First-principles data

C6H3N3O9 (P21) | r2SCAN+rVV10 | energy above the convex hull: 625 meV atom⁻¹ | cohesive energy E$_{c}$: 4.82 eV per atom | calculated density: 2.03 g cm⁻³
FeTiWO$_{6}$ (P4$_{2}$nm) | r2SCAN+U | average volume of iron atoms by Bader partitioning: 9.2 Å^3 | average volume of titanium atoms by Bader partitioning: 6.8 Å^3 | average volume of tungsten atoms by Bader partitioning: 8.5 Å^3 | average volume of oxygen atoms by Bader partitioning: 12.4 Å^3
Ti$_{2}$Pd$_{6}$Pt (C2/m) | r2SCAN meta-GGA | 3d orbital population per Ti atom (occupied states): 2.6 | titanium 3d band centre (filled states only, Fermi level at zero): -2.50 eV | 4d orbital population per Pd atom (occupied states): 9.3 | palladium 4d band centre (filled states only, Fermi level at zero): -3.13 eV | 5d orbital population per Pt atom (occupied states): 9.0 | platinum 5d band centre (filled states only, Fermi level at zero): -3.59 eV
MnScSe$_{3}$ (C2/m) | r2SCAN meta-GGA | absolute value of the nuclear quadrupole coupling constant of scandium: 3.32 MHz | highest nuclear quadrupole resonance frequency of scandium: 0.708 MHz
HfZr$_{2}$Fe$_{3}$ (P4/mmm) | r2SCAN meta-GGA | largest sphere-integrated spin magnetisation: 1.38 Bohr magnetons
CrFe$_{14}$Ga (Cmmm) | r2SCAN meta-GGA | ħω_p: 3.74 eV | Fermi velocity v$_{F}$ (rms): 3.31 ×10⁵ m/s | ρλ: 14.7 ×10⁻¹⁶ Ω m² | minimum unscreened plasma frequency: 3.63 eV | plasma frequency along the direction where it is highest: 3.83 eV | ρ × λ (best axis): 12.9 ×10⁻¹⁶ Ω m²
Pt$_{3}$Cu$_{2}$Au (P-3m1) | r2SCAN meta-GGA | second-order elastic constant C$_{11}$: 348 GPa | second-order elastic constant C$_{12}$: 161 GPa | second-order elastic constant C$_{13}$: 153 GPa | second-order elastic constant C$_{33}$: 295 GPa | second-order elastic constant C$_{44}$: 36.4 GPa | second-order elastic constant C$_{14}$: 13.2 GPa
BaPdZn$_{2}$Ga (P4/mmm) | r2SCAN meta-GGA | 4s orbital population per Ga atom (occupied states): 1.5 | gallium 4s band centre (filled states only, Fermi level at zero): -6.29 eV | 4p orbital population per Ga atom (occupied states): 2.7 | gallium 4p band centre (filled states only, Fermi level at zero): -2.34 eV
LiCuF$_{3}$ (Cc) | HSE06 hybrid DFT | theoretical bandgap energy: 4.69 eV
Tl$_{2}$TcBr$_{2}$Cl$_{4}$ (I4/mmm) | r2SCAN+rVV10 | separation of the two highest valence bands in the VBM spin channel: 0.00 eV
AgCrF$_{6}$ (P-1) | r2SCAN+U | bulk elastic modulus: 31 GPa
RbAgF$_{3}$ (I4/mcm) | r2SCAN meta-GGA | 4p orbital population per Rb atom (occupied states): 6.0 | rubidium 4p band centre (filled states only, Fermi level at zero): -9.39 eV | 4d orbital population per Ag atom (occupied states): 9.4 | silver 4d band centre (filled states only, Fermi level at zero): -2.94 eV | 2p orbital population per F atom (occupied states): 5.7 | fluorine 2p band centre (filled states only, Fermi level at zero): -3.83 eV
NpPuO$_{5}$ (C2/c) | r2SCAN meta-GGA | mean atomic volume: 16.0 Å³ per atom
V$_{3}$ICl$_{7}$ (P3m1) | r2SCAN+U+rVV10 | absolute value of the nuclear quadrupole coupling constant of iodine: 110 MHz | highest nuclear quadrupole resonance frequency of iodine: 32.1 MHz
Sc3RuRh2Ge3 (Amm2) | r2SCAN meta-GGA | PDOS(E$_{F}$) of scandium 3d orbitals per eV per atom of Sc: 0.38 | PDOS(E$_{F}$) of ruthenium 4d orbitals per eV per atom of Ru: 0.59 | PDOS(E$_{F}$) of rhodium 4d orbitals per eV per atom of Rh: 0.32 | PDOS(E$_{F}$) of germanium 4s orbitals per eV per atom of Ge: 0.015 | PDOS(E$_{F}$) of germanium 4p orbitals per eV per atom of Ge: 0.24
Ti$_{4}$NiGaN$_{2}$ (P-6m2) | r2SCAN meta-GGA | bulk elastic modulus: 182 GPa